DFT results

HISS run on TaPd3 (P21/m), (001) surface, 9.0 Å film finished: work function Φ = 4.7 eV
DFT (PBEsol) run on Nb2CN (P6_3/mmc) finished: V/N = 11 Å^3/atom
DFT (r2SCAN) run on Mg3RhCu2In3 (P-62m) finished: lattice parameter a = 7.638 Å, c = 3.197 Å, crystallographic density Dx = 6.655 g/cc, avg. NN distance rNN = 2.751 Å, shortest interatomic contact = 2.633 Å
r2SCAN+D3(BJ) run on Ti2Pd3Te8Se2 (P3m1), neutral Te on the Pd site (site 3 of 3), 45-atom cell, from the pure elements finished: ΔEf = 1.5 eV
DFT (r2SCAN) run on Ca2Al2O5 (Ima2), Zn substituting for Al (6-fold site), 1 in 8 finished: lattice parameter a = 14.45 Å, cell length b = 5.491 Å, c = 5.210 Å, average of the 6 shortest interatomic distances from the doping site = 2.071 Å, per-atom volume change ΔV/V0 = 1.806 %
DD-RSH-CAM run on Sr2CaP2O8 (R-3m) finished: theoretical largest energy gap near the Fermi level = 9.702 eV, theoretical energy of the lowest unoccupied state relative to the highest occupied state = 9.702 eV
DFT (r2SCAN) run on CsTlCu2Cl4 (I222) finished: V/N = 31 Å^3/atom
DFT-LDA run on NpNi2Si2 (I4/mmm), neutral C in an interstitial position, 40-atom cell (remark: doubtful: the result may have an error that comes from the set-up or the analysis) finished: maximum spin magnetic moment on a single atom = 3.210 μB
DFT (r2SCAN) run on Ta2NbW5 (I4/mmm), (100) surface, 6.8 Å film finished: avg. NN distance rNN = 2.731 Å, extent of the slab's atomic coordinates along the surface normal = 4.546 Å, shortest interatomic contact = 2.692 Å
r2SCAN+D3(BJ) run on NpOI (P4/nmm), sheet, 2 layers (remark: doubtful) finished: mean density of states in a window of roughly ±0.2 eV centred on EF = 1.032 states/eV per atom, spin polarisation in the vicinity of the Fermi level = 100 %
DFT (r2SCAN) run on ordered In0.6Al0.2Ga0.2P0.4As0.6 (Pm) finished: V/N = 25 Å^3/atom
DFT (PBEsol) run on MnFe3PtNi3 (P4mm), (110) surface, 9.2 Å film finished: work function Φ = 4.7 eV